DFT results

cubic diamond (carbon), $\mathrm{H_{i}}$-$\mathrm{Mg_{C}}$ pair, charge +1, spin 1, about C3v symmetry, nucleus: H with 1 C at 1.01 Å and 1 Mg at 1.58 Å, part of the defect, 2.22 Å from the atom with the most spin | DD-PBE0 on HSE06 geometries | ¹H isotropic hyperfine coupling constant: 1.79 MHz | ¹H anisotropic hyperfine constant b (A∥ = a + 2b): -0.19 MHz | net unpaired spin inside the atomic Voronoi polyhedron: 0.042 electrons
Br/Al(111) at a coverage of 3.6 atoms/nm², recoil ejection of Br from the surface, kick along the outward normal to the Br atom, which has 1 Br-Al bond to the surface and is outermost, 0.83 nm² cell at 0 K, one trajectory after a recoil of 3.5 eV, the departing fragment being the kicked atoms with any ligands that hung on them, less any that have broken away | r2SCAN molecular dynamics | peak restoring force F$_{max}$ on the ejecting fragment: 2.07 eV/Å | rise of the departing fragment at the maximum attractive force: 1.83 Å